Computed values

In the lab, Mg2Ge (Fm-3m) shows a density of 3.09 g/cm³ (cubic).
Q: What does r²SCAN+rVV10 give for cubic Mg<sub>2</sub>Ge?
A: The theoretical density is 3.14 g/cc, the E<sub>hull</sub> (compound itself excluded from the hull) is -94 meV/atom and the atomization energy per atom is 2.91 eV per atom.

Task: estimate the r2SCAN result for the (130) surface of CsSmMnSe<sub>3</sub> [Cmcm].
Answer: surface energy σ 0.35 J/m^2

Task: estimate the G₀W₀@r²SCAN result for La<sub>5</sub>Sb<sub>4</sub>Te [Immm].
Answer: τ<sub>e</sub> at 2 eV (G₀W₀) 9.5 fs, G0W0 electron inelastic mean free path at 2 eV 0.4 nm, G0W0 electron inelastic mean free path at 5 eV 0.6 nm, G0W0 quasiparticle lifetime of holes 2 eV below the Fermi level 10.0 fs and inelastic mean free path (IMFP) of 2 eV holes from G₀W₀ 2.2 nm

Task: estimate the HSE06 result for NaP4N7 [C2/c].
Answer: magnetic moment 0.00 μ_B/atom

Task: estimate the r²SCAN with independent particles and HSE06's gap result for Ba(N<sub>3</sub>)<sub>2</sub> [P2<sub>1</sub>/m].
Answer: Abbe coefficient 25.5, polarization-dependent absorption edge shift 0.22 eV, electronic contribution to the relative permittivity at the independent-particle level 3.44, theoretical maximum solar cell efficiency for a film 500 nm thick 0.0 % and α at λ = 589 nm 0.00 per μm

Task: estimate the r2SCAN result for Mn<sub>6</sub>O<sub>11</sub>(OH) [Cc].
Answer: formation energy from the elements -1.93 eV per atom

Q: What does HSE06 give for Cu<sub>2</sub>CdSiSeS<sub>3</sub> [Cm]?
A: The calculated smallest direct gap is 2.11 eV.

Task: estimate the r2SCAN result for PtSbTe [P213].
Answer: bulk modulus B<sub>0</sub> 101 GPa

Q: What does r²SCAN with independent particles and HSE06's gap, at long wavelengths give for Al<sub>4</sub>C<sub>2</sub>SeS [P3m1]?
A: The static birefringence Δn (IPA) is 0.080 and the long-wavelength refractive index (IPA) is 2.42.

Task: estimate the r2SCAN result for Mg<sub>3</sub>RhSn [Cmcm].
Answer: theoretical density 5.04 g/cc, E<sub>hull</sub> (compound itself excluded from the hull) 3 meV/atom, atomization energy per atom 3.15 eV per atom and D(E<sub>F</sub>) 0.40 per eV per atom

Q: What does HSE06 give for LiSi<sub>2</sub>N<sub>3</sub> [Cmc2<sub>1</sub>] (temperature: 300)?
A: The κ<sub>L</sub> along the highest-κ<sub>L</sub> direction (BTE, HSE06, 300 K) is 68.90 W/m·K, the isotopically pure mean κ<sub>L</sub> at 300 K (HSE06, BTE) is 64.71 W/m·K, the four-phonon scattering fraction for heat-carrying phonons at 300 K (BTE, HSE06) is 6.7 %, the thermal-conductivity-weighted median phonon mean free path at 300 K from HSE06 BTE calculations is 134.5 nm, the lattice thermal conductivity κ<sub>a</sub> at 300 K (Boltzmann transport, HSE06 hybrid functional) is 50.15 W/m·K and the lattice thermal conductivity along the b axis at 300 K from the Boltzmann transport equation with HSE06 is 68.90 W/m·K.

Experiment gives CdTe (F-43m) a band gap of 1.43 eV (zincblende, 298 K), a band gap of 1.56 eV (bulk) and a density of 5.87 g/cm³ (zincblende).
Q: What does HSEsol give for zinc-blende CdTe?
A: The calculated smallest direct gap is 1.51 eV, the calculated band-gap energy (incl. SOC) is 1.20 eV, the theoretical density is 5.87 g/cc and the E<sub>hull</sub> (compound itself excluded from the hull) is -317 meV/atom.

Q: What does r²SCAN, with independent particles give for NaLa<sub>3</sub>Te<sub>4</sub> [I4/mmm]?
A: The imaginary refractive index k of the film at 193 nm is 2.09, the thin-film refractive index (n) at λ = 193 nm is 1.72 and the thickness needed to block 193 nm light to OD 3 is 51 nm.

As measured, Cu2CdSnS4 (I-42m) has a band gap of 1.37 eV and a density of 4.77 g/cm³ (tetragonal, X-ray density).
Q: What does HSE06 give for stannite Cu2CdSnS4 [I-42m]?
A: The calculated smallest direct gap is 1.19 eV, the theoretical density is 4.69 g/cc and the E<sub>hull</sub> (compound itself excluded from the hull) is -16 meV/atom.

Task: estimate the HSE06 result for AgHfF<sub>6</sub> [C2/m].
Answer: calculated smallest direct gap 2.91 eV

Task: estimate the r²SCAN, for the best-conducting or the mean polarisation result for La6Rh3Pd [R3] (wavelength: 633, thickness: 10).
Answer: lowest plasmon resonance energy (max-conductivity or avg. polarization) 10.51 eV

Task: estimate the PBEsol result for Sc<sub>3</sub>Cu<sub>4</sub>Si<sub>4</sub> [Immm].
Answer: bulk modulus B<sub>0</sub> 132 GPa

Q: What does vdW-DF-cx give for WRu<sub>3</sub> [P6<sub>3</sub>/mmc]?
A: The magnetic moment is 0.00 μ_B/atom.

Q: What does r2SCAN give for La2ZrO5 [Pnma]?
A: The clamped-ion dielectric permittivity ε(∞) is 4.97, the lowest zone-center optical phonon frequency is 48 cm⁻¹ and the highest Γ-point phonon frequency including LO–TO splitting is 613 cm⁻¹.

Q: What does Boltzmann equation in the hybrid HSE06 give for alpha-SrSiO<sub>3</sub> [C2/c]?
A: The κ<sub>C</sub>/(κ<sub>P</sub> + κ<sub>C</sub>) at 300 K (phonon BTE, HSE06) is 15.06 %, the max-to-min anisotropy ratio of the phonon thermal conductivity at 300 K from HSE06 BTE calculations is 1.40, the lattice thermal conductivity along the least conductive direction at 300 K (BTE, HSE06) is 2.07 W/m·K, the average frequency-normalised phonon broadening at 300 K at the HSE06 level is 2.8 % and the average lattice thermal conductivity at 300 K from the Boltzmann transport equation (HSE06) is 2.37 W/m·K.

Q: What does r2SCAN give for SrGe(BO3)2 [R-3]?
A: The calculated E<sub>P</sub> at the smallest direct gap is 2.74 eV.

Task: estimate the Ziman's formula (on r²SCAN's electron-phonon coupling, with PBEsol's spin-orbit correction) result for VW [Cmmm].
Answer: r2SCAN phonon-limited temperature coefficient of resistivity α at 300 K with any correction for spin-orbit coupling 0.390 % per K

Task: estimate the the Boltzmann equation for a metal (r²SCAN, scaled by Ziman's formula, with PBEsol's spin-orbit correction) result for Cu3Au-type HfRh<sub>3</sub>.
Answer: r2SCAN Ziman electron-phonon resistivity at 77 K, SOC-corrected where applicable 1.77 μΩ cm

Task: estimate the harmonic phonons in HSE06 (as a correction to r²SCAN's) result for LiErS<sub>2</sub> [R-3m].
Answer: 1D u<sub>rms</sub> (Li, 298 K, HSE06) 0.194 Å and mean vibration frequency ⟨ω⟩ of lithium atoms at the HSE06 level 191 cm⁻¹